Simulation summary

titanium-doped ZrO2 in the polar Pca2_1 phase, Ti on 6.25% of cation sites, (111)-oriented film at +1% biaxial strain, single Zr30Ti2O64 special quasirandom structure | r²SCAN+rVV10 | Bader charge of Ti (average): 2.35 e | Bader charge of Zr (average): 2.69 e | Bader charge of O (average): -1.34 e
titanium-doped Hf0.5Zr0.5O2 in the polar Pca2_1 phase, Ti on 6.25% of cation sites, lattice-matched to the polar phase's (111) plane under +2% biaxial strain, own minimum-energy orientation, cation disorder from a single Hf15Zr15Ti2O64 SQS | r²SCAN+rVV10 | Bader charge of Ti (average): 2.36 e | Bader charge of Hf (average): 2.73 e | Bader charge of Zr (average): 2.69 e | Bader charge of O (average): -1.35 e
Ti-doped tetragonal HfO2 (P42/nmc) with 6.25% of the cation sites substituted, lattice-matched to the polar phase's (111) plane under +2% biaxial strain, own minimum-energy orientation, cation disorder from a single Hf30Ti2O64 SQS | r²SCAN+rVV10 (remark: the tetragonal cell is distorted, and is tetragonal only on average) | Bader charge of Ti (average): 2.35 e | Bader charge of Hf (average): 2.73 e | Bader charge of O (average): -1.36 e